Formula, System, Functional, Remark, Result
dimerized Si(100)-(2×1) with one terminal Si-I bond per dimer atom, "etch step F2(g) → F (on a further I) + F (on a further I), with none of the surface's bonds parted, and I-I formed (the first reaction of F2 near the Si-Si dimer bond of (*Si)2(*SiI)SiI), cell area 1.18 nm²", r2SCAN+rVV10, this method missed its lab check on barriers; another bond may react more easily; includes the strain of a crowded layer; no saddle was found, activation barrier (from the start of the path) 0.00 eV
"unpassivated, adsorbate-free Ge(001) surface, 2×1", "reaction Si3H8(g) → Si3H7* + H* (dissociative adsorption) at the two atoms of one dimer (bare Ge and bare Ge), 2.56 nm² supercell", HSE06-D3(BJ)//r2SCAN+rVV10, r2SCAN+rVV10 missed its lab check on barriers, activation barrier (from the adsorbed state) 0.65 eV; transition-state energy (relative to the separated reactants) -0.42 eV; reverse barrier 1.75 eV; overall barrier (largest rise from any state to a later one) 0.65 eV
α-cristobalite SiO2(101) with 4.9 single silanols per nm², "reaction O-H* + SiH3(NsBu2) → O-SiH2(NsBu2)* + H2 (first ligand exchange; NsBu2 = di-sec-butylamido), 1.63 nm² cell", r2SCAN+rVV10, this method missed its lab check on barriers, "activation barrier (from the adsorbed state) 1.48 eV; transition-state energy (relative to the separated reactants) 0.70 eV; reverse barrier (from the adsorbed products) 2.31 eV; overall barrier (largest rise from any state to a later one, desorption included) 1.48 eV"
clean α-MoO3(010), "ligand transfer O* + CH3COCl → O-CO(CH3)* + Cl*, which hands Cl to a top Mo atom (originally bonded to 6 O), 1.29 nm² supercell", RPBE//r2SCAN+rVV10, not checked against measurements; the slab may be too thin, activation barrier (from the adsorbed state) 1.72 eV; transition-state energy (relative to the separated reactants) 2.01 eV; reverse barrier 0.43 eV; overall barrier (largest rise from any state to a later one) 2.01 eV
(110) face of GaAs with no preadsorbed species, "etch step CH3F(g) → CH3 (on 1 As) + F (on 1 Ga) (CH3F breaking its C-F bond), cell area 1.35 nm²", r2SCAN+rVV10, not checked against measurements, activation barrier (from the adsorbed state) 0.65 eV; transition-state energy (relative to the separated reactants) 0.20 eV; reverse barrier 1.73 eV; overall barrier (largest rise from any state to a later one) 0.65 eV
(110)-oriented GaP with a clean surface, "etch step *GaF2 + HF(g) → *GaF2-F + H (on 1 P), where F is shared with Ga (HF splitting its H-F bond; once the site has reacted with 2 HF), 1.25 nm² supercell", RPBE//r2SCAN+rVV10, not checked against measurements; a barrierless path may exist, activation barrier (from an intermediate) 0.64 eV; transition-state energy (relative to the separated reactants) -0.32 eV; reverse barrier (from an intermediate) 0.63 eV
"GaN(0001), with three Cl for every four top Ga atoms", "ligand transfer Cl* + Hacac → acac* + HCl, which hands acac to a top Ga atom (originally bonded to 3 N and 2 Cl), 1.05 nm² cell", ωB97M-V//r2SCAN+rVV10, r2SCAN+rVV10 missed its lab check on barriers; a higher saddle may lie on the way; other bonds change too; the polar slab has an unscreened field, activation barrier (from the adsorbed state) 0.70 eV; transition-state energy (relative to the separated reactants) 0.20 eV; reverse barrier (from the adsorbed products) 0.19 eV
"H/AlN(0001), with the reaction site excluded from the H coverage", "reaction GaCl(g) + NH2* → NH(GaHCl)* (insertion in a surface bond) at a surface Al atom, θ(H) = 3/4, H adsorbed on a neighbouring Al atom, in-plane cell area 1.00 nm²", rev-vdW-DF2//r2SCAN+rVV10, not checked against measurements; a lower path may exist; the surface rearranged as it relaxed, activation barrier (from the adsorbed state) 2.48 eV; transition-state energy (relative to the separated reactants) 0.42 eV
"H-saturated diamond(100)-(2×1) dimer rows, one H per dimer atom", "etch step Cl2(g) → 2 Cl (near the surface, with no covalent bond to it), with none of the surface's bonds parted (the first reaction of Cl2 near the C-C dimer bond of (*C)2(*CH)CH), 1.01 nm² supercell", r2SCAN+rVV10, this method missed its lab check on barriers; a spin crossing wasn't calculated; another bond may react more easily; its electronic state is in doubt, activation barrier (from the adsorbed state) 1.30 eV; transition-state energy (relative to the separated reactants) 1.10 eV; reverse barrier 0.07 eV; overall barrier (largest rise from any state to a later one) 1.30 eV
RuAl(110) surface carrying 6.0 Cl atoms per nm² on its terrace, "etch step *RuCl + *Cl → RuCl2(g) (the Ru is an adatom, and takes Cl from the terrace), 1.00 nm² supercell", rev-vdW-DF2//r2SCAN+rVV10, not checked against measurements; its electronic state is in doubt; r2SCAN+rVV10's magnetism here may be an artefact, activation barrier 0.71 eV; reverse barrier (from the adsorbed products) 0.59 eV
"hydroxylated rutile SnO2(110), with 4.7 terminal OH and 4.7 bridging OH per nm²", "reaction O-ZnCl* + H2O → O-Zn(OH)* + HCl (co-reactant's ligand exchange; following O-H* + ZnCl2 → O-ZnCl* + HCl; the grafted Zn is bonded to one O and one OH of the surface), 1.29 nm² cell", rev-vdW-DF2//r2SCAN+rVV10, r2SCAN+rVV10 missed its lab check on barriers; a lower path may exist; no saddle was found; other bonds change too; sensitive to the slab's thickness, activation barrier (from the adsorbed state) 1.75 eV
"otherwise H-covered Si(001)-2×1, with its top layer of Ge", "reaction Ga(C2H5)2* → GaH(C2H5)* + C2H4(g) (β-hydride elimination; the group's β H atom goes to the Ga atom that bore the alkyl) at the two atoms of one dimer (Ge-Ga(C2H5)2 and Ge-H), cell area 2.36 nm²", HSE06-D3(BJ)//r2SCAN+rVV10 with a CCSD(T) cluster correction, not checked against measurements, "activation barrier 1.48 eV; reverse barrier (from the adsorbed products) 0.63 eV; overall barrier (largest rise from any state to a later one, desorption included) 1.48 eV"